DFT results

Calculations on Br₆CdIrRb (P312) with HSE06 yield a density of 4.536 g/cm^3, a mean NN distance of 2.634 Å, an a of 6.911 Å, a c-axis length of 7.696 Å and a mean nearest-neighbour (NN) distance of bromine for a coordination number of 2 of 2.639 Å.